Computed values

formula & case & method & remark & result \\
\hline
(101)-oriented α-cristobalite SiO$_{2}$ with 4.9 single surface silanol groups per square nanometer & etch step (*O)3SiF + SF4(g) → (*O)2SiF2 + *OSF3 (SF4 breaking the Si-O back bond), supercell cross-section 1.63 nm² & RPBE//r2SCAN+rVV10 & r2SCAN+rVV10 missed its lab check on barriers & barrier height ΔE‡ above the adsorbed pre-reaction complex 1.78 eV; E$_{TS}$ (relative to separated reactants) 1.78 eV; E$_{a}$,rev 0.16 eV \\
H-covered Si(001)-2×1 with unrebonded SB steps & reaction SiH3(g) + H* → SiH4(g) (abstraction by a radical) at a surface Si atom at a step's edge, 4.73 nm² cell & rev-vdW-DF2//r2SCAN+rVV10 & r2SCAN+rVV10 missed its lab check on barriers; a barrierless path may exist; the surface has already gained unpaired spins & ΔE‡ (from the adsorbed state) 0.28 eV; effective energy barrier including the desorption step (largest climb from any state to any later state) 0.28 eV \\
clean Si(001)-(2×1) with a top layer of Ge & reaction PH3(g) → PH2* + H* (dissociative adsorption) at the two atoms of one dimer (bare Ge and bare Ge), periodic surface cell, 2.36 nm² & rev-vdW-DF2//r2SCAN+rVV10 & r2SCAN+rVV10 missed its lab check on barriers & ΔE‡ (from the adsorbed state) 0.91 eV; TS energy vs. separated reactants 0.02 eV; E$_{a}$,rev 1.31 eV \\
NH$_{2}$/NH-terminated β-Si$_{3}$N$_{4}$(0001) (6.0 NH$_{2}$ nm⁻², 6.0 NH nm⁻²) & reaction N-AlMe2* + NH3 + NH3 → N-AlMe(NH2)* + CH4 + NH3 (co-reactant's ligand exchange; following N-H* + AlMe3 → N-AlMe2* + CH4; the grafted Al is bonded to one N and two NH2 of the surface), periodic surface cell, 1.50 nm² & r2SCAN+rVV10 & this method missed its lab check on barriers & ΔE‡ (from the adsorbed state) 1.53 eV; TS energy vs. separated reactants 0.76 eV \\
uncovered amorphous HfO$_{2}$ surface & etch step CH3F(g) → CH3 (on 1 O) + F (on 1 Hf) (CH3F breaking its C-F bond), 1.19 nm^2 surface supercell & HSE06-D3(BJ)//r2SCAN+rVV10 & not checked against measurements; one patch of a glass that a learned potential made & barrier height measured from the adsorbed state 1.25 eV; E$_{TS}$ relative to the separated reactants 0.30 eV; reverse reaction barrier 2.20 eV \\
amorphous Al2O3 with 7.2 OH per nm² & reaction OH* + benzotriazole → C6H4N3* + H2O, 1.11 nm² cell & ωB97M-V//r2SCAN+rVV10 & r2SCAN+rVV10 missed its lab check on barriers; a higher saddle may lie on the way; includes a surface proton's move; one patch of a glass that a learned potential made; other bonds change too; the slab has a lower form & barrier height measured from the adsorbed state 0.57 eV \\
(110)-oriented tantalum with a clean surface & etch step XeF2(g) → F (on 3 Ta) + XeF (on 3 Ta) (XeF2 breaking its Xe-F bond), 1.23 nm^2 surface supercell & r2SCAN+rVV10 & not checked against measurements; no saddle was found & activation energy from the initial state 0.00 eV \\